Computed values

DFT-r2SCAN run on orthorhombic BaMgAu2 [Pnma] finished: DOS at EF with SOC = 0.50 per eV per atom
r2SCAN+rVV10 run on rhombohedral Mn3Te8 [R-3] finished: EFG tensor eigenvalue Vzz for Mn = 1.14 ×10²¹ V/m², Mn quadrupolar asymmetry parameter ηQ = 0.40, unsigned quadrupole coupling constant (QCC) of Mn = 9.12 MHz, max. NQR freq. (Mn) = 2.65 MHz